DFT results

PET-OMAD-S (machine-learned potential) predicts that Al2CuSe4 (I-42m) has a softest optical mode frequency at q = 0 (negative if unstable) of 57.90 cm-1.
PET-OMat-S (machine-learned potential) gives AgInSiTe4 (I-4) a softest optical mode frequency at q = 0 (negative if unstable) of 35.16 cm-1, an isotropic average of the lattice thermal conductivity tensor at 300 K of 1.530 W/(m K), a phonon thermal conductivity perpendicular to the c-axis at 300 K of 1.565 W/(m K), a κ_L along the c axis at 300 K of 1.461 W/(m K) and a mean κ_lat of the monoisotopic crystal at T = 300 K of 1.549 W/(m K).
DFT (PBEsol) predicts that In5Sb3As2 (C2) has a softest optical mode frequency at q = 0 (negative if unstable) of 48.40 cm-1.
DFT (r2SCAN) gives Ga2S2Se (Cc) (-3% biaxial strain in the (001) plane, other dimensions held) a softest optical mode frequency at q = 0 (negative if unstable) of 64.79 cm-1.